Simulation summary

r²SCAN predicts that BaMn2N3 (Cmcm) has an elastic constant C11 of 112 GPa, an elastic constant C12 of 45.3 GPa, an elastic constant C13 of 0.1 GPa, an elastic constant C22 of 79.3 GPa, an elastic constant C23 of 23.9 GPa and an elastic constant C33 of 186 GPa. r²SCAN gives AlPr2Ge6 (No. 12) a shear modulus of elasticity of 45.4 GPa, a Young's modulus of 114 GPa, a Poisson coefficient of 0.26, a crystal density of 6.39 g/cc, a bulk modulus of 78.0 GPa and a universal anisotropy index (5G_V/G_R + K_V/K_R − 6) of 0.42.